Computed values

Crystal, Symmetry, Theory, Remark, Energy relative to the composition-weighted average of Sc5As4S and Sc5Sb4S in their Immm forms [meV atom⁻¹]
Sc5Sb2As2S, Imm2, rMS-RPBEl, doubtful: it includes the strain energy of another functional's geometry, 32.79